{"formula": "Hf5NbIn2", "sg": "I4/mmm", "case": "(100) surface, 4.3 Å film", "xc": "DFT (r2SCAN)", "DOS near EF (about ±0.2 eV) [states/eV per atom]": 1.036}
{"formula": "GaCuPdCa", "sg": "R3m", "case": "(11-20) slab, 4.3 Å thick layer", "xc": "r2SCAN+SOC", "DOS near EF (about ±0.2 eV) [states/eV per atom]": 0.267}
{"formula": "Zr2YCa3N6", "sg": "C2/m", "case": "(010) slab, 15.1 Å thick layer", "xc": "hybrid DFT (HSE06)", "DOS near EF (about ±0.2 eV) [states/eV per atom]": 0.263}
{"formula": "Sc3Te2S2", "sg": "C2/m", "case": "(010) slab, 9.4 Å thick layer", "xc": "hybrid DFT (HSE06)", "DOS near EF (about ±0.2 eV) [states/eV per atom]": 0.338}